Computed values

With DFT (r2SCAN), we obtain for the (110) surface of TiRuFeGe in F-43m (8.3 Å film) (remark: doubtful: the cells may be in different spin or electronic states, so their differences needn't come from the stated change) a mean distance to the nearest neighbour of 2.474 Å and a shortest distance between two atoms of 2.403 Å. Calculations on Ti<sub>Hf</sub> in HfNi<sub>2</sub>ZnAl<sub>4</sub> in I4/mmm, No. 139 (1 out of 4) with DFT (PBEsol) yield a density of states within about 0.4 eV of the Fermi level of 0.395 states/eV per atom. Calculations on S<sub>O</sub> in Rb<sub>2</sub>PdN<sub>2</sub>O<sub>4</sub>Cl<sub>2</sub> in Cmce, No. 64 (1 out of 16) with DD-PBE0 yield a calculated widest gap near the Fermi level of 4.864 eV and a calculated gap between filled and empty levels of 4.864 eV. Calculations on F<sub>N</sub> (site 3 of 8) in ordered CrW<sub>0.5</sub>Mo<sub>0.5</sub>N<sub>2</sub> in P3m1, No. 156 (4.17% F doping) with DFT (r2SCAN) yield a lattice constant a of 2.801 Å, a lattice constant c of 21.70 Å, a mean distance from the doped site to its 6 nearest neighbours of 2.309 Å and a change in volume per atom of 1.335 %.